Ga4B2N4AsP (Cm, #8) was studied in r2SCAN+rVV10 (remark: doubtful), where its harmonic mean of the directional hole effective masses equals 0.313 mₑ.

Within mBEEF, FrTl2Cl3 (I4/mmm, #139) is found to have a harmonic mean of the directional hole effective masses of 0.961 mₑ.

Within r2SCAN meta-GGA, Cd2SiGePAs3 (P1, #1) is found to have a harmonic mean of the directional hole effective masses of 0.147 mₑ, a G_Hill of 34.55 GPa, an E_Hill of 88.65 GPa, an enthalpy of mixing ΔH_mix from the C2 end members Cd2Si2PAs3 and Cd2Ge2PAs3 of -0.170 meV/atom, an isotropic Poisson ratio (VRH) of 0.283 and a longitudinal sound velocity vl (polycrystalline) of 4.755 km s⁻¹.

Ca3PBr3 (Pm-3m, #221) was studied in r2SCAN meta-GGA, where its harmonic mean of the directional hole effective masses equals 0.454 mₑ, its G_Hill equals 26.81 GPa, its E_Hill equals 65.75 GPa, its C11 equals 94.18 GPa, its C12 equals 12.97 GPa and its C44 equals 20.18 GPa.

Zn2Hg2S3Se (Pm, #6) was studied in r2SCAN meta-GGA (remark: doubtful), where its harmonic mean of the directional hole effective masses equals 0.694 mₑ.

Within DFT (PBEsol), YAgS2 (P-42_1m, #113) is found to have a harmonic mean of the directional hole effective masses of 0.627 mₑ, a G_Hill of 32.89 GPa, an E_Hill of 85.44 GPa, a C11 of 112.6 GPa, a C12 of 58.12 GPa and a C13 of 51.19 GPa.

ScTaO4 (P2/m) was studied in TASK (remark: doubtful), where its harmonic mean of the directional hole effective masses equals 2.570 mₑ.

TaVP2O10 (P4mm, #99) was studied in mBJ (remark: doubtful), where its harmonic mean of the directional hole effective masses equals 2.026 mₑ.

Within PBEsol+U, silver zinc phosphate (I-4, #82) (remark: doubtful) is found to have a harmonic mean of the directional hole effective masses of 4.753 mₑ.

Within r2SCAN meta-GGA, MgZnTe2 (Pm, #6) is found to have a harmonic mean of the directional hole effective masses of 0.399 mₑ.

Within mTASK, BiSb3P4S4 (P1, #1) is found to have a harmonic mean of the directional hole effective masses of 0.487 mₑ.

HfZrSSe3 (Cm, #8) was studied in SCAN, where its harmonic mean of the directional hole effective masses equals 0.293 mₑ.

Within mBJ, Ca2Al2SiGeO8F2 (C2, #5) is found to have a harmonic mean of the directional hole effective masses of 2.843 mₑ.

Within r2SCAN+D3(BJ), BaSrSI2 (P1, #1) is found to have a harmonic mean of the directional hole effective masses of 0.867 mₑ and an enthalpy of mixing ΔH_mix from the R-3m end members Sr2SI2 and Ba2SI2 of 6.849 meV/atom.

Within DFT (PBEsol), ZnCdSe4 (P21/c) is found to have a harmonic mean of the directional hole effective masses of 0.359 mₑ, a G_Hill of 24.18 GPa, an E_Hill of 64.39 GPa, a maximum phonon frequency at Γ (simulation cell) of 261.2 cm-1, an enthalpy of mixing ΔH_mix from the Pa-3 end members CdSe2 and ZnSe2 of 3.544 meV/atom and an isotropic Poisson ratio (VRH) of 0.332.

Within DFT (PBEsol), MgPbSSe (P2/m, #10) is found to have a harmonic mean of the directional hole effective masses of 0.283 mₑ, a G_Hill of 32.78 GPa, an E_Hill of 83.86 GPa, an isotropic Poisson ratio (VRH) of 0.279, a longitudinal sound velocity vl (polycrystalline) of 4.156 km s⁻¹ and a shear sound speed (polycrystalline) of 2.300 km s⁻¹.